Computed values

Crystal, Space group, Method, Result
Ba2Cu2USe6, C2/m, r2SCAN+rVV10, Cu–Se nearest-neighbor distance 2.29 angstrom; U–Se nearest-neighbor distance 2.65 angstrom; Ba–Se nearest-neighbor distance 3.25 angstrom
Cu3Ag, C2/m, r2SCAN, nearest-neighbour Cu–Cu distance 2.49 angstrom; Cu–Ag nearest-neighbor distance 2.60 angstrom
Cs3MgH5, I4/mcm, r2SCAN, Mg–H nearest-neighbor distance 1.85 angstrom; Cs–H nearest-neighbor distance 3.06 angstrom
Ni4(PO4)3, I-42d, r2SCAN+U, P–O nearest-neighbor distance 1.53 angstrom; Ni–O nearest-neighbor distance 1.99 angstrom
Ba6ThO8, Fm-3m, r2SCAN, Th–O nearest-neighbor distance 2.34 angstrom; Ba–O nearest-neighbor distance 2.75 angstrom
Ta3TeBr7, Cm, r2SCAN+rVV10, Ta–Br nearest-neighbor distance 2.55 angstrom; Ta–Te nearest-neighbor distance 2.70 angstrom
AgBiFe2O6(O2), P1, r2SCAN+U, nearest-neighbour O–O distance 1.29 angstrom; Fe–O nearest-neighbor distance 1.82 angstrom; Ag–O nearest-neighbor distance 2.02 angstrom; Bi–O nearest-neighbor distance 2.17 angstrom
NiPd2Cu, P4/mmm, r2SCAN, Ni–Pd nearest-neighbor distance 2.60 angstrom; Pd–Cu nearest-neighbor distance 2.60 angstrom
YbOsSi, P4/nmm, r2SCAN, Os–Si nearest-neighbor distance 2.43 angstrom; Yb–Os nearest-neighbor distance 2.97 angstrom
BaCa4, Immm, r2SCAN, nearest-neighbour Ca–Ca distance 3.80 angstrom; nearest-neighbour Ba–Ba distance 3.97 angstrom
Sc4ZrAl5, P4/mmm, r2SCAN, Sc–Al nearest-neighbor distance 2.91 angstrom; Zr–Al nearest-neighbor distance 2.94 angstrom
FrCm(SO4)2, P-3, r2SCAN, S–O nearest-neighbor distance 1.45 angstrom; Cm–O nearest-neighbor distance 2.33 angstrom; Fr–O nearest-neighbor distance 3.31 angstrom
Ba2Pt3AgZn4, P-4m2, r2SCAN, Pt–Zn nearest-neighbor distance 2.58 angstrom; Ag–Zn nearest-neighbor distance 2.62 angstrom; Ba–Zn nearest-neighbor distance 3.43 angstrom
Sr2NiAu3Sn4, P-4m2, r2SCAN, Au–Sn nearest-neighbor distance 2.67 angstrom; Ni–Sn nearest-neighbor distance 2.67 angstrom; Sr–Au nearest-neighbor distance 3.54 angstrom
Ac2NCl3, Ibam, r2SCAN+rVV10, Ac–N nearest-neighbor distance 2.44 angstrom; Ac–Cl nearest-neighbor distance 3.03 angstrom
Ag8GeTe6, Pmn21, r2SCAN+rVV10, Ge–Te nearest-neighbor distance 2.55 angstrom; Ag–Te nearest-neighbor distance 2.72 angstrom
Pd4AgSb, C2/m, r2SCAN, Pd–Sb nearest-neighbor distance 2.80 angstrom; Pd–Ag nearest-neighbor distance 2.81 angstrom; nearest-neighbour Pd–Pd distance 2.81 angstrom
NaIn(SeO4)2, C2/m, r2SCAN, Se–O nearest-neighbor distance 1.60 angstrom; In–O nearest-neighbor distance 2.13 angstrom; Na–O nearest-neighbor distance 2.34 angstrom
Ti3Ir2PdGaAl2, Amm2, r2SCAN, Pd–Al nearest-neighbor distance 2.52 angstrom; Pd–Ga nearest-neighbor distance 2.55 angstrom; Ir–Al nearest-neighbor distance 2.61 angstrom; Ti–Ir nearest-neighbor distance 2.67 angstrom
Cs2RuBr2F4, Fmmm, r2SCAN+rVV10, Ru–F nearest-neighbor distance 1.89 angstrom; Ru–Br nearest-neighbor distance 2.49 angstrom; Cs–F nearest-neighbor distance 3.27 angstrom
Eu5O4(SeO3)2Cl3, C2/m, r2SCAN, Se–O nearest-neighbor distance 1.67 angstrom; Eu–O nearest-neighbor distance 2.26 angstrom; Eu–Cl nearest-neighbor distance 2.89 angstrom
Sc4AsP2S, P2/m, r2SCAN, Sc–P nearest-neighbor distance 2.64 angstrom; Sc–S nearest-neighbor distance 2.69 angstrom; Sc–As nearest-neighbor distance 2.70 angstrom
PbVF5, I4/m, r2SCAN+U, V–F nearest-neighbor distance 1.87 angstrom; Pb–F nearest-neighbor distance 2.34 angstrom
Au2SnTe3, Imm2, r2SCAN+rVV10, Au–Te nearest-neighbor distance 2.68 angstrom; Sn–Te nearest-neighbor distance 2.79 angstrom
TiFe14Ga, Cmmm, r2SCAN, nearest-neighbour Fe–Fe distance 2.44 angstrom; Fe–Ga nearest-neighbor distance 2.50 angstrom; Ti–Fe nearest-neighbor distance 2.50 angstrom
ZrIrCuIn, F-43m, r2SCAN, Ir–In nearest-neighbor distance 2.80 angstrom; Zr–Cu nearest-neighbor distance 2.80 angstrom; Zr–Ir nearest-neighbor distance 2.80 angstrom
Rb2GaF5, P4/mmm, r2SCAN, Ga–F nearest-neighbor distance 1.87 angstrom; Rb–F nearest-neighbor distance 2.95 angstrom
ZrMnAs, Pnma, r2SCAN, Mn–As nearest-neighbor distance 2.51 angstrom; Zr–As nearest-neighbor distance 2.76 angstrom
TiTeO3F2, P21/m, r2SCAN+rVV10, Ti–O nearest-neighbor distance 1.81 angstrom; Ti–F nearest-neighbor distance 1.83 angstrom; Te–O nearest-neighbor distance 1.88 angstrom
Li2InI3, C2/m, r2SCAN+rVV10, Li–I nearest-neighbor distance 2.73 angstrom; In–I nearest-neighbor distance 3.27 angstrom
Yb2ScSbO6, P21/c, r2SCAN, Sb–O nearest-neighbor distance 2.02 angstrom; Sc–O nearest-neighbor distance 2.12 angstrom; Yb–O nearest-neighbor distance 2.31 angstrom
YIn2AlSe6, C2/c, r2SCAN+rVV10, Al–Se nearest-neighbor distance 2.40 angstrom; In–Se nearest-neighbor distance 2.58 angstrom; Y–Se nearest-neighbor distance 2.83 angstrom